{"formula": "tetragonal As4 Ba2 Fe2 O1 Ti2(101) surface", "sg": "I4/mmm, No. 139", "case": "terminated by As over Fe", "xc": "DFT (r2SCAN)", "work function [eV]": 3.21}
{"formula": "tetragonal Ba2 O4 Sc1(103) surface", "sg": "I4/mmm, No. 139", "case": "terminated by a half layer of O over Ba", "xc": "DFT (r2SCAN)", "work function [eV]": 4.96}
{"formula": "TiFeRhAl", "sg": "F-43m", "case": "(100) surface, ending in FeRh over TiAl, from the bulk band edges", "xc": "DFT (r2SCAN)", "ionization energy [eV]": 3.98}
{"formula": "tetragonal Mg3 N4 Si1 Sr1", "sg": "I4₁/a, No. 88", "case": "Li_Mg, site 16f at 0.02 0.41 0.56", "xc": "r2SCAN with HSE06 band edges", "remark": "further charges may be stable", "(−/0) level relative to the valence band maximum [eV]": 0.67, "(−/0) level's depth below the conduction band minimum [eV]": 3.09}